MgZnV₄O₁₀ (Amm2, #38), at 300 K | r²SCAN+U | median phonon mean free path for heat conduction 21 nm | median speed of heat-carrying phonons 3.2 km s⁻¹ | median lifetime of heat-carrying phonons 5.6 ps
beta-BaMo₂TeO₉, at 300 K | r²SCAN | median phonon mean free path for heat conduction 7.4 nm | median speed of heat-carrying phonons 1.9 km s⁻¹ | median lifetime of heat-carrying phonons 3.5 ps
Cd4BeSe5 (I-4), at 300 K | r²SCAN+rVV10 | median phonon mean free path for heat conduction 170 nm | median speed of heat-carrying phonons 2.0 km s⁻¹ | median lifetime of heat-carrying phonons 70 ps
Ca₂BiAlO₆ (P2₁/c, #14), at 300 K | r²SCAN | median phonon mean free path for heat conduction 34 nm | median speed of heat-carrying phonons 3.4 km s⁻¹ | median lifetime of heat-carrying phonons 7.6 ps